DFT results

* CH3–Si(111) with 100% coverage of the atop sites, Ru atom (in HO2Ru; bonded to H and 2 O, and to C of the surface) of reacted RuO4 (split into HORu (with H from the slab, on C) and 3 × O (on Si)), coverage 0.87 × 10¹⁴ cm⁻²: r²SCAN+rVV10 (remark: other products may be lower) bond distance R(Ru–H) 1.57 Å, smallest bonded Ru–O distance 1.67 Å, longest Ru–O bond 2.17 Å, adsorbate–substrate bond distance d(Ru–C) 2.03 Å, height along the surface normal, measured from the adsorbate-free slab's topmost heavy atom 0.4 Å